Computed values

compound  system  method  remark  electric quadrupole coupling constant C_Q of the ²H nucleus [MHz]  EFG asymmetry parameter η
reduced-density amorphous InGaZnO4 (ρ = 5.24 g cm⁻³)  H atom (neighbours Zn at 1.66 Å (which has 3 O), Zn at 1.75 Å (3 O); nearest O at 2.79 and 2.95 Å) at interstitial H (charge -1; as H on metal; nearest metals Zn at 1.7 Å, Zn at 1.8 Å, Ga at 3.3 Å, In at 3.5 Å and In at 3.6 Å)  DFT-r2SCAN  such values missed their lab check, which had only other elements; a learned potential made the glass; usually not the lowest form at this charge; includes a lasting rearrangement of the glass  0.080  0.02